A (0001) slab of rhombohedral NbSbS2 (No. 166) (slab: large) was studied in BEEF-vdW, on RPBE's structures, where its adsorption energy of COOH by BEEF-vdW equals -0.09 eV, its adsorption energy of HCOO by BEEF-vdW equals 0.92 eV and its adsorption energy of COOH less that of HCOO by BEEF-vdW equals -1.01 eV.
The (001) surface of Au4GeAs7 (P1) (slab: large) was studied in BEEF-vdW, on RPBE's structures (remark: relaxed again to a c axis 12% shorter than its try's), where its adsorption energy of COOH by BEEF-vdW equals -0.64 eV, its adsorption energy of HCOO by BEEF-vdW equals -1.32 eV and its adsorption energy of COOH less that of HCOO by BEEF-vdW equals 0.68 eV.